DFT results

When N on O's site next to N on O's site in cubic Y2O3 (Ia-3) (charge +1, spin 1/2, about C2 symmetry, nucleus: O with 4 Y at 2.23 to 2.35 Å, 3.52 Å from the atom with the most spin, mean of 2 alike) is calculated with HSE06, the isotropic ¹⁷O hyperfine coupling a is -0.27 MHz, the axial ¹⁷O hyperfine coupling b (A∥ = a + 2b) is -0.26 MHz, the quadrupole coupling eQVzz/h of ¹⁷O is 0.78 MHz, the field-gradient asymmetry η is 0.21, the net spin on the atom (in its Voronoi cell) is 0.002 electrons and the net p spin on the atom (in its PAW sphere) is 0.001 electrons.
When F on O's site next to Mg on Ti's site in rutile TiO2 (P42/mnm) (charge 0, spin 1/2, about C1 symmetry, nucleus: O with 3 Ti at 1.92 to 2.05 Å, 2.77 Å from the atom with the most spin, mean of 2 alike) is calculated with HSE06 (remark: this charge is never the stable one), the isotropic ¹⁷O hyperfine coupling a is -3.07 MHz, the axial ¹⁷O hyperfine coupling b (A∥ = a + 2b) is -3.19 MHz, the quadrupole coupling eQVzz/h of ¹⁷O is 1.71 MHz, the field-gradient asymmetry η is 0.73, the net spin on the atom (in its Voronoi cell) is 0.016 electrons and the net p spin on the atom (in its PAW sphere) is 0.015 electrons.
We ran r2SCAN on HSE06 geometries on the Si–Al complex (SiGe–AlGe) in rutile germanium oxide (P4₂/mnm) (charge 0, spin 1/2, about Cs symmetry, nucleus: O with 1 Si at 1.94 Å, 1 Al at 2.01 Å and 1 Ge at 2.02 Å, with the most spin) (remark: in a test radical the isotropic part was over 25% off the all-electron value) and found that its isotropic ¹⁷O hyperfine coupling a is -66.2 MHz and its axial ¹⁷O hyperfine coupling b (A∥ = a + 2b) is -82.1 MHz.
When the Sn–Sn complex (SnHf–SnHf) in monoclinic hafnium dioxide (charge +1, spin 1/2, about C1 symmetry, nucleus: O with 3 Hf at 2.04 to 2.19 Å, 2.65 Å from the atom with the most spin) is calculated with r2SCAN on HSE06 geometries (remark: in a test radical the isotropic part was over 25% off the all-electron value), the isotropic ¹⁷O hyperfine coupling a is -18.4 MHz and the axial ¹⁷O hyperfine coupling b (A∥ = a + 2b) is -17.5 MHz.
When Hf-site Sb (SbHf) in hafnon (hafnium orthosilicate) (charge 0, spin 1/2, about D2d symmetry, nucleus: O with 1 Si at 1.62 Å and 2 Hf at 2.11 to 2.27 Å, 4.54 Å from the atom with the most spin, mean of 4 alike) is calculated with r2SCAN on HSE06 geometries (remark: this charge is never the stable one; in a test radical the isotropic part was over 25% off the all-electron value), the isotropic ¹⁷O hyperfine coupling a is -7.91 MHz and the axial ¹⁷O hyperfine coupling b (A∥ = a + 2b) is -2.00 MHz.
We ran r2SCAN on HSE06 geometries on Zr-site Ti (TiZr) in baddeleyite (zirconium oxide) (charge -1, spin 1/2, about C1 symmetry, nucleus: O with 3 Zr at 2.13 to 2.25 Å and 1 Ti at 2.20 Å, 2.2 Å from the atom with the most spin) (remark: in a test radical the isotropic part was over 25% off the all-electron value) and found that its isotropic ¹⁷O hyperfine coupling a is 1.06 MHz and its axial ¹⁷O hyperfine coupling b (A∥ = a + 2b) is -1.48 MHz.
When the vacancy–Na complex (VMg–NaMg) in MgO (magnesia) (charge 0, spin 3/2, about Cs symmetry, nucleus: O with 6 Mg at 2.07 to 2.14 Å, 2.8 Å from the atom with the most spin) is calculated with HSE06, the isotropic ¹⁷O hyperfine coupling a is -2.30 MHz, the axial ¹⁷O hyperfine coupling b (A∥ = a + 2b) is -3.53 MHz, the quadrupole coupling eQVzz/h of ¹⁷O is -1.14 MHz, the field-gradient asymmetry η is 0.41, the net spin on the atom (in its Voronoi cell) is 0.060 electrons and the net s spin on the atom (in its PAW sphere) is 0.001 electrons.
We ran r2SCAN on HSE06 geometries on the O–Be complex (Oᵢ–Be_Si) in 4H-carborundum (4H polytype, charge -1, spin 1/2, on the quasi-cubic site of Si, about Cs symmetry, nucleus: O with 1 C at 1.36 Å, 1 Si at 1.67 Å and 1 Be at 1.78 Å, part of the defect, 1.36 Å from the atom with the most spin) (remark: in a test radical the isotropic part was over 25% off the all-electron value) and found that its isotropic ¹⁷O hyperfine coupling a is -24.4 MHz and its axial ¹⁷O hyperfine coupling b (A∥ = a + 2b) is -15.9 MHz.
When the Zn–Ge complex (ZnAl–GeAl) in alpha-aluminium oxide (R3̄c) (charge +1, spin 1/2, about C1 symmetry, nucleus: O with 3 Al at 1.86 to 1.95 Å and 1 Zn at 1.92 Å, 3.93 Å from the atom with the most spin) is calculated with DD-PBE0 on HSE06 geometries, the isotropic ¹⁷O hyperfine coupling a is -25.9 MHz, the axial ¹⁷O hyperfine coupling b (A∥ = a + 2b) is -28.9 MHz, the quadrupole coupling eQVzz/h of ¹⁷O is -4.30 MHz and the net spin on the atom (in its Voronoi cell) is 0.167 electrons.
We ran r2SCAN on HSE06 geometries on the Hf–F complex (HfSi–FO) in alpha-quartz silicon dioxide (charge 0, spin 1/2, about C1 symmetry, nucleus: O with 2 Si at 1.62 Å, 1.62 Å from the atom with the most spin, the higher in isotropic coupling's size of 2 such) (remark: this charge is never the stable one; in a test radical the isotropic part was over 25% off the all-electron value) and found that its isotropic ¹⁷O hyperfine coupling a is -73.1 MHz and its axial ¹⁷O hyperfine coupling b (A∥ = a + 2b) is -17.5 MHz.
We ran PBEsol on HSE06 geometries on La-site Sn (SnLa) in hexagonal lanthanum(III) oxide (P3̄m1) (charge 0, spin 1/2, about C3v symmetry, nucleus: O with 1 Sn at 2.09 Å and 3 La at 2.46 to 2.56 Å, 2.09 Å from the atom with the most spin, mean of 3 alike) (remark: this charge is never the stable one) and found that its isotropic ¹⁷O hyperfine coupling a is -58.7 MHz, its axial ¹⁷O hyperfine coupling b (A∥ = a + 2b) is -16.8 MHz, its quadrupole coupling eQVzz/h of ¹⁷O is -3.80 MHz and its net spin on the atom (in its Voronoi cell) is 0.119 electrons.
When Fe on Ga's site next to Li on Ga's site in beta-Ga2O3 (C2/m) (charge +1, spin 3, on the Ga site with 4 O at a mean 1.84 Å and the Ga site with 6 O at a mean 2.00 Å, about C1 symmetry, nucleus: O with 2 Ga at 1.82 to 1.96 Å and 1 Fe at 1.97 Å, 1.97 Å from the atom with the most spin) is calculated with r2SCAN on HSE06 geometries (remark: in a test radical the isotropic part was over 25% off the all-electron value), the isotropic ¹⁷O hyperfine coupling a is -14.3 MHz and the axial ¹⁷O hyperfine coupling b (A∥ = a + 2b) is -1.93 MHz.
When the vacancy–Y complex (VO–YZr) in ordered Hf₀.₅Zr₀.₅O₂ (Pc) (polar orthorhombic phase, Hf and Zr in alternate (001) planes, charge +2, spin 1/2, on the O site with 1 Hf and 2 Zr at a mean 2.11 Å, about C1 symmetry, nucleus: O with 1 Zr at 2.13 Å, 2 Hf at 2.18 Å and 1 Y at 2.79 Å, 2.62 Å from the atom with the most spin) is calculated with DD-PBE0 on HSE06 geometries, the isotropic ¹⁷O hyperfine coupling a is -7.96 MHz, the axial ¹⁷O hyperfine coupling b (A∥ = a + 2b) is -6.06 MHz, the quadrupole coupling eQVzz/h of ¹⁷O is -1.53 MHz and the net spin on the atom (in its Voronoi cell) is 0.034 electrons.
When Zn-site Ir (IrZn) in ZnO (zinc(II) oxide) (charge +1, spin 1, about Cs symmetry, nucleus: O with 4 Zn at 1.96 to 1.97 Å, 5.11 Å from the atom with the most spin, mean of 2 alike) is calculated with PBEsol on HSE06 geometries, the isotropic ¹⁷O hyperfine coupling a is -6.19 MHz, the axial ¹⁷O hyperfine coupling b (A∥ = a + 2b) is -0.63 MHz, the quadrupole coupling eQVzz/h of ¹⁷O is -0.14 MHz and the net spin on the atom (in its Voronoi cell) is 0.009 electrons.
When the O–Ga complex (OAs–GaAs) in GaAs (gallium(III) arsenide) (charge 0, spin 1/2, about C1 symmetry, nucleus: O with 3 Ga at 1.98 to 2.03 Å, part of the defect, 3.97 Å from the atom with the most spin) is calculated with PBEsol on HSE06 geometries, the isotropic ¹⁷O hyperfine coupling a is 2.02 MHz, the axial ¹⁷O hyperfine coupling b (A∥ = a + 2b) is 0.20 MHz, the quadrupole coupling eQVzz/h of ¹⁷O is 6.03 MHz and the net spin on the atom (in its Voronoi cell) is 0.000 electrons.
We ran HSE06 on Sn-site Ru (RuSn) in rutile stannic oxide (P4₂/mnm) (charge +1, spin 3/2, about D2h symmetry, nucleus: O with 1 Ru at 1.98 Å and 2 Sn at 2.11 Å, 1.98 Å from the atom with the most spin, mean of 2 alike) and found that its isotropic ¹⁷O hyperfine coupling a is -1.72 MHz, its axial ¹⁷O hyperfine coupling b (A∥ = a + 2b) is -4.01 MHz, its quadrupole coupling eQVzz/h of ¹⁷O is 6.48 MHz, its field-gradient asymmetry η is 0.60, its net spin on the atom (in its Voronoi cell) is 0.092 electrons and its net s spin on the atom (in its PAW sphere) is 0.001 electrons.
When the C–C complex (CN–CN) in sinoite (disilicon dinitride oxide) (charge -1, spin 1/2, about C1 symmetry, nucleus: O with 2 Si at 1.61 to 1.63 Å, 2.79 Å from the atom with the most spin) is calculated with PBEsol on HSE06 geometries, the isotropic ¹⁷O hyperfine coupling a is -11.5 MHz, the axial ¹⁷O hyperfine coupling b (A∥ = a + 2b) is -1.99 MHz, the quadrupole coupling eQVzz/h of ¹⁷O is -4.88 MHz and the net spin on the atom (in its Voronoi cell) is 0.013 electrons.
When the vacancy–La complex (VO–LaZr) in ZrSiO₄ (zirconium orthosilicate) (I4₁/amd) (charge 0, spin 1/2, about Cs symmetry, nucleus: O with 1 Si at 1.61 Å and 2 Zr at 2.15 to 2.31 Å, 1.61 Å from the atom with the most spin, mean of 2 alike) is calculated with r2SCAN on HSE06 geometries (remark: this charge is never the stable one; in a test radical the isotropic part was over 25% off the all-electron value), the isotropic ¹⁷O hyperfine coupling a is -34.7 MHz and the axial ¹⁷O hyperfine coupling b (A∥ = a + 2b) is -10.2 MHz.